First-principles data

Crystal  Space group  Case  Functional  V/N [A^3/atom]
Zn₄SeS₂Te  I4̄  -1% biaxial strain in the (100) plane  DFT (PBEsol)  21.8